DFT results

Formula, Symmetry, Functional, Result
La2Pt6AlSi, Pmmn, DFT (r2SCAN), real part of the relative permittivity at 633 nm -1.6; ε_2 at 633 nm 19
Cs2SnBr2F4, I4/mmm, r²SCAN+rVV10, average volume per atom 24.6 A^3/atom